Calculated properties

Task: estimate the LAK on r2SCAN geometries result for an In atom (bonded to 5 O; 2.51 Å from the defect) at interstitial H (charge -1; as a hydroxyl; nearest metals In at 2.5 Å, In at 2.7 Å, Zn at 2.8 Å, Zn at 2.8 Å and In at 2.9 Å) in a-In–Ga–Zn–O with cation ratio In:Ga:Zn = 2:1:1 (remark: such values missed their lab check, which had only other elements; a learned potential made the glass; the structure isn't a minimum in HSE06; metals trap two of the electrons, and in HSE06 such forms are almost never as stable as charge +1; includes a lasting rearrangement of the glass).
Answer: ¹¹⁵In C_Q -201 MHz

Q: What does transition-state theory on optB88-vdW//r2SCAN+rVV10 give for BCl3 adsorbed on buckled-dimer p(2×2) phase of the clean Si0.5Ge0.5 (100) face (simulation cell cross-section 1.22 nm²) (remark: not checked against measurements; one random arrangement of the alloy)?
A: The activation energy for molecular desorption from the Arrhenius equation at 250 °C is 0.39 eV, the log10 of the molecular desorption rate constant in s⁻¹ at 150 °C is 10.7, the log10 of the molecular desorption rate constant in s⁻¹ at 250 °C is 11.6, the log10 of the molecular desorption rate constant in s⁻¹ at 350 °C is 12.2 and the log10 of the molecular desorption rate constant in s⁻¹ at 450 °C is 12.6.

Task: estimate the r2SCAN result for a Zn atom (bonded to 4 O; 3.89 Å from the defect) at an O vacancy holding one H (charge +1; as H on metal; the missing O was bonded to 1 In, 1 Ga and 1 Zn; nearest metals Ga at 1.7 Å, Zn at 2.1 Å, In at 2.3 Å, Zn at 2.8 Å and Zn at 3.0 Å) in amorphous InGaZnO4 (remark: not checked against measurements; a learned potential made the glass; without the cell's charged background, about 0.2 eV higher per unit of positive charge; with the core hole its sign may differ).
Answer: initial-state contribution to the Zn 1s binding energy shift from the average over Zn atoms in the defect-free film -0.17 eV and Zn 1s binding energy shift in the initial-state approximation, relative to the same atom without the defect 0.04 eV

Task: estimate the r2SCAN ΔSCF on r2SCAN+rVV10 geometries result for a surface O atom (bonded to 3 Al; 3.2 Å below the adsorbate-free surface's top heavy atom) beside reacted H2O (split into OH (on Al) and H (on O)) on bare amorphous Al2O3 (coverage 0.90 per nm²) (remark: one small patch, and a learned potential made the glass; other products may be lower).
Answer: EB(O 1s) (adsorbate-free surface E_vac = 0, calibrated to one experimental line) 537.07 eV, ΔBE(O 1s) vs. the substrate peak 0.20 eV, initial-state contribution to the substrate-referenced oxygen 1s binding-energy shift 0.43 eV and O 1s final-state shift vs. the substrate line -0.23 eV